1. Na3BO3 (No. 189): r2SCAN magnetic moment 0.0 μB per atom
2. ordered PtTe0.5Se0.5 (No. 160): r2SCAN+rVV10 magnetic moment 0.0 μB per atom